- LiNbRhTl intermetallic (space group F4̄3m): LDA mean electron effective mass 0.34 m_e
- Ag₂GeSiTe₄ (space group Aem2): r2SCAN (remark: doubtful) mean electron effective mass 0.33 m_e
- CsTaBr6 (space group R-3): r2SCAN mean electron effective mass 1.09 m_e
- BeSe (space group P-3m1): LDA mean electron effective mass 0.48 m_e
- magnesium mercury sulfide (Mg₃Hg₂S₅) (space group I4̄m2): mTASK mean electron effective mass 0.40 m_e
- SnGeS₂Se₂ (space group Cm): HSE06+D3 (remark: doubtful) mean electron effective mass 0.40 m_e
- hexagonal La2O3 (space group P-3m1), +4.5% shear strain between [1-100] and [0001]: PBEsol+D3(BJ) (remark: doubtful) mean electron effective mass 1.26 m_e
- C8H7NO2 (space group P21): vdW-DF2 (remark: doubtful) mean electron effective mass 3.98 m_e
- Bi2Se3 (space group P21/m): LDA mean electron effective mass 0.17 m_e; vs experiment: Bi2Se3 (R-3m): electron mass 0.155 m_e
- C₆H₁₄N₈NiO₂ (space group P2₁/c): r2SCAN+rVV10 mean electron effective mass 1.56 m_e
- calcium zinc oxide (Ca₂ZnO₃) (space group P3̄m1): HSE06 mean electron effective mass 0.38 m_e
- C2H6Se6 (space group P21/c): r2SCAN+D3(BJ) mean electron effective mass 1.49 m_e
- N (space group P42/mnm): r2SCAN+D3(BJ) mean electron effective mass 1.35 m_e
- monoclinic Cu2SiS3 (space group Cc), +3% biaxial strain in the (001) plane, other dimensions held: HSE12 mean electron effective mass 0.26 m_e
- Bi₂Ge₂O₇ (space group Fd3̄m): r2SCAN mean electron effective mass 0.55 m_e
- orthorhombic HgO, -2.4% biaxial strain in the (010) plane: LDA (remark: doubtful: it relaxed to a cell whose proportions differ from the given one's by over 8%) mean electron effective mass 0.53 m_e